Compound, Symmetry, Method, Remark, Result
TiZr2N, "Immm, no. 71", hybrid DFT (HSE06), -, volume per atom 16.7 Å3/atom
AuScO2, R-3m, MACE-MPA-0 (machine-learned potential), -, arithmetic mean of the Voigt and Reuss shear moduli 36.91 GPa; isotropic Young's modulus in the Voigt–Reuss–Hill (VRH) scheme 100.8 GPa; highest phonon frequency at q = 0 for the cell used in the calculation 573.7 1/cm; polycrystalline Poisson's ratio ν (Hill average) 0.366; longitudinal wave velocity of the polycrystalline aggregate 4.680 km/s; aggregate shear-wave velocity VS 2.151 km/s
LuNbAl4, F-43m, DFT (r2SCAN), -, volume per atom 17.3 Å3/atom
Ta2Fe3Ni, "R-3m, no. 166", PET-OMat-S (machine-learned potential), -, elastic stiffness coefficient c44 79.91 GPa; polycrystalline Poisson's ratio ν (Hill average) 0.282; longitudinal wave velocity of the polycrystalline aggregate 4.940 km/s; aggregate shear-wave velocity VS 2.723 km/s; Debye temperature ΘD from the average sound velocity 384.0 K
Pt9Al2In, "P-3m1, no. 164", DFT (PBEsol), -, frequency of the lowest Γ-point optical mode (negative values denote imaginary frequencies) 38.09 1/cm
Zr3Si3N8, "R-3m, no. 166", HISS+SOC, -, theoretical E_gap 2.67 eV
CdAt2, P42/nmc, HSE06+D3, -, volume per atom 45.3 Å3/atom
MnC2N2SeS, Cm, vdW-DF2, not the ground state; doubtful, conduction-band effective mass 1.67 m₀